Computed values

- PON in C2: r²SCAN mass per unit volume 2.13 g/cm^3, E$_{coh}$ 4.73 eV atom⁻¹
- Y$_{5}$N$_{4}$ in P$\bar{3}$m1: r²SCAN mass per unit volume 5.56 g/cm^3, formation energy with respect to competing phases 9 meV per atom, E$_{coh}$ 6.15 eV atom⁻¹, density of states at the Fermi level 0.12 per eV per atom
- InSnSiSb in R3m: r2SCAN+rVV10 mass per unit volume 5.18 g/cm^3, formation energy with respect to competing phases 138 meV per atom, E$_{coh}$ 3.39 eV atom⁻¹, density of states at the Fermi level 0.01 per eV per atom
- ErNi2ScO5 in Pmc21: r2SCAN+U mass per unit volume 5.98 g/cm^3, formation energy with respect to competing phases 310 meV per atom
- BaHfAl in P4/nmm: r²SCAN mass per unit volume 5.96 g/cm^3, formation energy with respect to competing phases 294 meV per atom, E$_{coh}$ 4.02 eV atom⁻¹, density of states at the Fermi level 0.63 per eV per atom
- Ca$_{3}$HfO$_{5}$ in P2$_{1}$/c: r²SCAN mass per unit volume 5.23 g/cm^3, formation energy with respect to competing phases 36 meV per atom, E$_{coh}$ 6.40 eV atom⁻¹
- SrMn$_{2}$PtTe$_{6}$ in C2/m: r²SCAN mass per unit volume 5.89 g/cm^3, formation energy with respect to competing phases 138 meV per atom, E$_{coh}$ 3.40 eV atom⁻¹, density of states at the Fermi level 0.40 per eV per atom
- Ti$_{2}$Zn$_{3}$Si in Pmma: r²SCAN mass per unit volume 6.10 g/cm^3, formation energy with respect to competing phases 103 meV per atom, E$_{coh}$ 3.40 eV atom⁻¹, density of states at the Fermi level 0.42 per eV per atom
- In$_{3}$Ge$_{2}$ in P$\bar{3}$: r²SCAN mass per unit volume 6.45 g/cm^3, E$_{coh}$ 2.95 eV atom⁻¹, density of states at the Fermi level 0.27 per eV per atom
- Sc3Ge2 in P21/c: r²SCAN mass per unit volume 4.64 g/cm^3, formation energy with respect to competing phases 31 meV per atom, E$_{coh}$ 4.86 eV atom⁻¹, density of states at the Fermi level 0.57 per eV per atom
- Sr$_{2}$In$_{3}$N$_{2}$ in I4/mmm: r²SCAN mass per unit volume 6.05 g/cm^3, formation energy with respect to competing phases 103 meV per atom, E$_{coh}$ 3.38 eV atom⁻¹, density of states at the Fermi level 0.33 per eV per atom
- Al$_{2}$HfTe$_{5}$ in C2/m: r2SCAN+rVV10 mass per unit volume 5.63 g/cm^3, formation energy with respect to competing phases 30 meV per atom, E$_{coh}$ 4.00 eV atom⁻¹, density of states at the Fermi level 0.14 per eV per atom
- CoNi$_{2}$P in P$\bar{4}$: r2SCAN+rVV10 mass per unit volume 8.17 g/cm^3, formation energy with respect to competing phases 45 meV per atom, E$_{coh}$ 4.97 eV atom⁻¹, density of states at the Fermi level 0.59 per eV per atom
- Ga3CrTe6 in P21/m: r2SCAN+rVV10 mass per unit volume 5.87 g/cm^3, formation energy with respect to competing phases 46 meV per atom, E$_{coh}$ 3.14 eV atom⁻¹, density of states at the Fermi level 0.18 per eV per atom
- SrP$_{2}$Se$_{6}$ in Cmmm: r²SCAN mass per unit volume 3.79 g/cm^3, formation energy with respect to competing phases 157 meV per atom, E$_{coh}$ 3.14 eV atom⁻¹, density of states at the Fermi level 0.13 per eV per atom
- (CH$_{3}$Cl)$_{2}$(Cl$_{2}$) in C2/m: rev-vdW-DF2 mass per unit volume 1.50 g/cm^3, formation energy with respect to competing phases 175 meV per atom